DFT results

Within MACE-MPA-0+D3(BJ) (machine-learned potential), Al2GaBP4 (Pm, #6) is found to have an atomic volume of 17.9 Å^3/atom.
Within PBE+D3(BJ), tetragonal bismuth oxychloride is found to have an elastic stiffness c33 of 53.36 GPa, an elastic stiffness c44 of 24.65 GPa and a Poisson's ratio (Voigt–Reuss–Hill average) of 0.278.
intermetallic Ni2Cu5 (R-3m, #166) was studied in LDA, where its atomic volume equals 10.6 Å^3/atom.
Li5SbO5 (C2/m) (-3% uniaxial strain along [001]) was studied in PBEsol (remark: doubtful), where its harmonic average of the effective mass of holes over crystal directions equals 1.257 m_e.
Within AM05, Zr2Hf2GeO10 (R-3m, #166) (remark: doubtful: it includes the strain energy of another functional's geometry) is found to have a formation enthalpy of -2.99 eV/atom.
Within PBEsol, intermetallic Fe4Pd2PtNi (C2/m, #12) (at the lattice parameters of Fe4Co2PtNi) is found to have a magnetic moment per atom of 1.59 μB/atom.
Within PBE, Nb5MoN6 (Amm2) (+1% uniaxial strain along [010]) is found to have a lattice constant a of 5.551 angstrom, a lattice parameter b of 2.998 angstrom, a unit-cell parameter c of 15.38 angstrom, a ρ_calc of 8.365 g/cm3, an average nearest-neighbour interatomic distance of 2.194 angstrom and a shortest Nb nearest-neighbour distance of 2.187 angstrom.
bismuth selenoiodide (BiSeI) (Pnma, #62) (+1.6% uniaxial deformation along [010]) was studied in PBE+D3(BJ), where its effective mass of electrons equals 0.27 m_e.
ordered WSe0.25S1.75 (Cm, #8) ((100) biaxial strain, ε = -3.6%) was studied in PBE (remark: doubtful), where its effective mass of electrons equals 0.40 m_e.
ordered KAgSe0.5Te0.5 (P4mm, #99) was studied in PET-OMat-S (machine-learned potential), where its incompressibility equals 24 GPa.
Within PBE, LaYAl2O6 (P4/mmm) is found to have a calculated band gap Eg of 3.07 eV.
Cr3MoN2 (Imm2) was studied in r²SCAN (remark: doubtful: it includes the strain energy of another functional's geometry), where its formation enthalpy equals -0.20 eV/atom.